DFT results

crystal; symmetry; system; functional; remark; result
TiAlB4; #191; -; LDA; -; density of states within about 0.4 eV of the Fermi level 0.207 states/eV per atom
Co3PdTe8; #12; +1.6% [010] uniaxial strain; r²SCAN; -; "density of states within about 0.4 eV of the Fermi level 0.467 states/eV per atom; energy relative to the unstrained cell 1.536 meV/atom; uniaxial stress, positive in tension 1.143 GPa"
HfCuSn; #62; -; r²SCAN; -; density of states within about 0.4 eV of the Fermi level 0.373 states/eV per atom
Mn6PdPt3Ni4; #1; -; r²SCAN; not the ground state; "density of states within about 0.4 eV of the Fermi level 0.517 states/eV per atom; spin polarisation near the Fermi level -40.81 %; largest spin moment on one atom 3.998 μB"
Mg2TeS5; #15; -; mTASK; -; density of states within about 0.4 eV of the Fermi level 0.109 states/eV per atom
La3Co7Pd2; R-3m; -; HSE; -; "density of states within about 0.4 eV of the Fermi level 0.475 states/eV per atom; spin polarisation near the Fermi level -19.76 %; largest spin moment on one atom 2.004 μB"
Mo11Cr; #65; -; r²SCAN; -; density of states within about 0.4 eV of the Fermi level 0.627 states/eV per atom
Sr2Ni4Mg3Zn3; P6/mmm; -; AM05; -; "density of states within about 0.4 eV of the Fermi level 0.517 states/eV per atom; energy relative to the Cmmm order 6.929 meV/atom"
La2Cu2O5; #55; (001) biaxial strain, ε = +2.4%; GGA-PBEsol; -; "density of states within about 0.4 eV of the Fermi level 0.257 states/eV per atom; energy relative to the unstrained cell 9.925 meV/atom; mean in-plane stress, positive in tension 4.935 GPa"
UNi2Ge2; #139; -; PBEsol+SOC; -; "density of states within about 0.4 eV of the Fermi level 1.502 states/eV per atom; largest spin moment on one atom 1.484 μB; largest orbital moment on one atom, in size 2.358 μB"
CrZn12; Im-3; -; mBEEF; not the ground state; "density of states within about 0.4 eV of the Fermi level 0.338 states/eV per atom; spin polarisation near the Fermi level 2.41 %; largest spin moment on one atom 3.569 μB"
TiAg; #123; -; rev-vdW-DF2; -; density of states within about 0.4 eV of the Fermi level 1.243 states/eV per atom